formula; symmetry; system; theory; La–O nearest-neighbour bond length for charge +1 [Å]; magnitude of the La displacement from its lattice site for defect charge +1 [Å]; La–O nearest-neighbour bond length for charge 0 [Å]; magnitude of the La displacement from its lattice site for defect charge 0 [Å]
rhombohedral BaTiO3; R3m; La on Ba's site; HSE06 hybrid DFT; 2.53; 0.13; 2.52; 0.18